DFT results

Task: estimate the r²SCAN+rVV10 result for amorphous (SnO2)0.683(Ga2O3)0.198(ZnO)0.12 (remark: a learned potential made the glass).
Answer: mass per unit volume 6.208 g cm⁻³, modulus of elasticity 134 GPa, mean cation coordination number 5.42, average bond distance 2.015 Å and ΔE_form -1.82 eV atom⁻¹

Task: estimate the r²SCAN+rVV10 result for amorphous Bi69Ge31 oxide (remark: a learned potential made the glass).
Answer: mass per unit volume 7.509 g cm⁻³, modulus of elasticity 50.4 GPa, mean cation coordination number 5.04, average bond distance 2.175 Å and ΔE_form -1.49 eV atom⁻¹

Q: What does r²SCAN+rVV10 give for amorphous Si0.88Sr0.12O1.231N0.433 (remark: a learned potential made the glass)?
A: The mass per unit volume is 2.804 g cm⁻³, the modulus of elasticity is 104 GPa, the mean cation coordination number is 4.41, the average bond distance is 1.871 Å and the ΔE_form is -2.45 eV atom⁻¹.

Q: What does r²SCAN+rVV10 give for amorphous Ge13Sb8Te79 (remark: a learned potential made the glass)?
A: The mass per unit volume is 5.604 g cm⁻³, the modulus of elasticity is 18.9 GPa, the mean number of nearest neighbours is 2.52, the average bond distance is 2.787 Å and the ΔE_form is 0.0737 eV atom⁻¹.